W<sub>2</sub>Se<sub>3</sub>Te in P-6m2, point defect Se<sub>i</sub> (q = 0), 48 atoms per supercell, pure elements as reference / HSE06 (remark: doubtful: it includes the strain energy of another functional's geometry) / defect formation enthalpy ΔH<sub>f</sub> 1.66 eV
Ti<sub>5</sub>Mn<sub>4</sub>Fe in P4/mmm / r2SCAN (remark: doubtful) / length of lattice vector a 3.017 Å / c 15.15 Å / density 6.200 g/cm³ / mean nearest-neighbour distance 2.608 Å / Fe–neighbour distance averaged over the 8 closest atoms 2.588 Å
Ti2NbIn in P4/mmm, (110) surface, 9.4 Å film / HSE06 (remark: doubtful: it includes the strain energy of another functional's geometry) / E<sub>surf</sub> 1.93 J/m2
Ir<sub>6</sub>Fe<sub>3</sub>Ni<sub>5</sub> in Amm2 / r2SCAN / density of states within about 0.4 eV of the Fermi energy 0.862 states/eV per atom / spin polarization near the Fermi level -14.04 % / maximum local spin moment 3.223 μB
YRh<sub>2</sub>PtB in P2/m, point defect Hf<sub>Y</sub>, on 1 of 6 sublattice sites / PET-OMAD-S (machine-learned potential) / substitution energy E<sub>sub</sub> 0.25 eV
Pt<sub>7</sub>Ag<sub>6</sub> in R-3m / PBEsol (remark: doubtful) / density of states within about 0.4 eV of the Fermi energy 0.481 states/eV per atom
(11-20)-oriented BaIr surface in P6<sub>3</sub>/mmc, 10.5-Å-thick slab / HSE06 (remark: doubtful) / density of states within about 0.2 eV of the Fermi energy 0.407 states/eV per atom
(11-20)-oriented SrLaAsS surface in R3m, 4.3-Å-thick slab / SCAN / IP 3.94 eV
MgHgZn<sub>4</sub>S<sub>6</sub> in P3m1, point defect Hg<sub>Zn</sub> (q = 0) (site 1 of 4), supercell size: 36 atoms / DD-PBE0 / calculated widest band gap in the vicinity of the Fermi level 2.061 eV / calculated highest occupied to lowest unoccupied eigenvalue gap 2.061 eV
titanite-type CaGe2O5 in C2/c, K substituting for Ca, 1 in 4 / vdW-DF2 / calculated highest occupied to lowest unoccupied eigenvalue gap 0.147 eV
(010)-oriented CsKZnSn surface in Ama2, 12.3-Å-thick slab / LDA (remark: doubtful: the gap is so narrow that the bands may be crossed or inverted) / calculated minimum direct band gap 0.061 eV
Pb<sub>8</sub>STe<sub>7</sub> in P-1, point defect Sn<sub>Pb</sub> (site 2 of 4), on 1 of 16 sublattice sites / PBEsol / substitution energy E<sub>sub</sub> 0.16 eV
LaScSn<sub>6</sub> in P4/mmm, point defect Sc<sub>Sn</sub> (q = 0) (next to 4 Sc and 8 Sn), supercell size: 32 atoms / HSE06 / density of states within about 0.4 eV of the Fermi energy 0.472 states/eV per atom
tetragonal perovskite SrHfO<sub>3</sub>, point defect In<sub>Sr</sub>, on 1 of 8 sublattice sites / LDA / total spin moment m<sub>s</sub> of the cell 0.999 μB / maximum local spin moment 0.358 μB
(100)-oriented Ba<sub>4</sub>CaF<sub>10</sub> surface in I4/m, 9.5-Å-thick slab / HISS+SOC / IP 7.36 eV
rock-salt KCl in Fm-3m, O substituting for Cl, 12.5% O / r2SCAN / calculated widest band gap in the vicinity of the Fermi level 4.229 eV / calculated highest occupied to lowest unoccupied eigenvalue gap 0.000 eV; vs experiment: undoped KCl (rocksalt, Fm-3m): band gap 8.6 eV (80 K, direct, Γ15(3/2)-Γ1 interband threshold, optical absorption)
Nb<sub>2</sub>C in P-3m1, point defect Sb<sub>Nb</sub>, on 1 of 18 sublattice sites / r2SCAN / length of lattice vector a 3.126 Å / c 5.039 Å / average distance from the dopant site to its 3 nearest neighbors 2.522 Å / relative change in mean atomic volume 0.702 %
Na<sub>2</sub>IrF<sub>6</sub> in P-31m / r²SCAN+D3(BJ)-ATM / maximum local spin moment 0.604 μB
MgZr2In in I4/mmm, (100) surface, 6.5 Å film / r2SCAN / workfunction 3.76 eV
(001)-oriented RuRhTe<sub>4</sub> surface in P2<sub>1</sub>/c, 12.8-Å-thick slab / r2SCAN / workfunction 4.55 eV
InAlAsSb in P-4m2, point defect V<sub>As</sub> (q = 0), 32 atoms per supercell, pure elements as reference / PBEsol / defect formation enthalpy ΔH<sub>f</sub> 2.58 eV
IrRhGe4 in I41/amd / HSE06 / calculated electronic band gap 0.00 eV
Ni2GeO4 in Fd-3m, Cl substituting for O, 1 in 32 / PBEsol / total spin moment m<sub>s</sub> of the cell 31 μB / maximum local spin moment 1.557 μB
HgZn<sub>2</sub>Se<sub>3</sub> in Cc / PET-OMat-S (machine-learned potential) / average volume per atom 25.8 Å3/atom